Computed values

According to r2SCAN, cubic Cr1 Sn1 in P2_13, no. 198 (on the lattice of CrGe) has a density of electronic states g(E) within roughly 0.2 eV on either side of the Fermi level of 0.661 states/eV per atom, a spin polarization near E_F of -2.49 % and a highest spin magnetic moment among all atomic sites of 1.867 μB.